Simulation summary

[r2SCAN+rVV10] La2NiTe in R-3m: colour parameter L* = 69, CIELAB a* = -3, colour coordinate b* = -5, chroma in the CIE L*a*b* colour space = 6
[r2SCAN+rVV10] La3PS2 in Immm: bare intraband plasma frequency ħω_p = 4.83 eV, lowest principal unscreened plasma frequency = 4.61 eV, energy of the lowest plasmon mode = 1.80 eV, photon-energy span of the clear window above the plasmon = 0.20 eV, solar absorptivity of the opaque material = 49 %, visible light transmission (VLT) through a 10 nm film = 80 %
[DFT (r2SCAN)] Na(C2H5O2N)(NO3) in Cc: number of electrons in occupied 1s states per H atom = 0.5, VBM-referenced center of mass of the occupied H 1s partial DOS = -6.28 eV
[DFT (r2SCAN)] InScSn2 in P4/mmm: PDOS(E_F) of scandium 3d orbitals per eV per atom of Sc = 0.66, PDOS(E_F) of indium 5s orbitals per eV per atom of In = 0.10, PDOS(E_F) of indium 5p orbitals per eV per atom of In = 0.19, PDOS(E_F) of tin 5s orbitals per eV per atom of Sn = 0.072, PDOS(E_F) of tin 5p orbitals per eV per atom of Sn = 0.28